Simulation summary

rev-vdW-DF2 gives a neutral Rh vacancy in Ga3RhSr (I4mm) (25-atom supercell, referenced to the pure elements) (remark: doubtful: it includes the strain energy of another functional's geometry) an energy of formation of 1.37 eV. r2SCAN gives a neutral N vacancy (site 1 of 7) in YSc5AlN7 (Cm) (28-atom cell, from the pure elements) an energy of formation of 4.15 eV. MACE-MPA-0+D3(BJ) (machine-learned potential) gives a neutral O interstitial defect in Cs2S2Zn (Ibam) (30-atom supercell, referenced to the pure elements) an energy of formation of -1.26 eV. r2SCAN gives a neutral Pt-on-In antisite (site 2 of 2) in Ti12PtIn3 (P4/mmm) (32-atom cell, from the pure elements) an energy of formation of -1.37 eV. r2SCAN+D3(BJ) predicts that a neutral Ti vacancy in Mg2O4Ti (Pbam) (28-atom supercell, referenced to the pure elements) has an energy of formation of 16.05 eV. r2SCAN-L gives a neutral Sc vacancy in HfPdPtSc (F-43m) (32-atom supercell, referenced to the pure elements) (remark: doubtful: it includes the strain energy of another functional's geometry) an energy of formation of 1.80 eV. r2SCAN predicts that a neutral Ti vacancy (site 4 of 4) in C2HfN3Ti4 (R3m) (40-atom supercell, referenced to the pure elements) has an energy of formation of 6.21 eV. HSE06 gives a neutral Se vacancy (site 2 of 4) in B2Na2Se7 (P-1) (44-atom supercell, referenced to the pure elements) an energy of formation of 0.77 eV. vdW-DF-C09 predicts that a neutral Ga vacancy in Al2GaRu3 (Cmmm) (24-atom supercell, referenced to the pure elements) (remark: doubtful: it includes the strain energy of another functional's geometry) has an energy of formation of 3.87 eV. optB88-vdW predicts that a neutral Te vacancy in HgTeSe2 (C2/m) (36-atom cell, from the pure elements) (remark: doubtful) has an energy of formation of 0.94 eV. r2SCAN+SOC predicts that a neutral Rh antisite on the La site in LaRh4Si4Y (P4/mmm) (40-atom supercell, referenced to the pure elements) has an energy of formation of 2.95 eV. mBEEF gives a neutral In vacancy (site 3 of 6) in In2NP (Cm) (36-atom supercell, referenced to the pure elements) (remark: doubtful: it includes the strain energy of another functional's geometry) an energy of formation of 4.75 eV. LDA predicts that a neutral Mn antisite on the Se site in kieserite-type H2MnO5Se (36-atom supercell, referenced to the pure elements) (remark: not the ground state; doubtful: it includes the strain energy of another functional's geometry) has an energy of formation of -3.78 eV. HSE06 gives a neutral Cl vacancy (next to 1 Cd and 2 Mg) in a sheet of Cd2Cl6Mg (27-atom supercell, referenced to the pure elements) an energy of formation of 3.67 eV. PET-OMat-S (machine-learned potential) gives a neutral P vacancy (site 5 of 5) in Nb5P8Ta3 (P1) (32-atom supercell, referenced to the pure elements) an energy of formation of 4.14 eV. SevenNet-0 (machine-learned potential) gives a neutral Si antisite on the C site (site 6 of 7) in C7Si5 (Pmm2) (48-atom cell, Si-rich growth conditions) (remark: doubtful: it relaxed to a cell whose proportions differ from the given one's by over 8%) an energy of formation of 0.67 eV.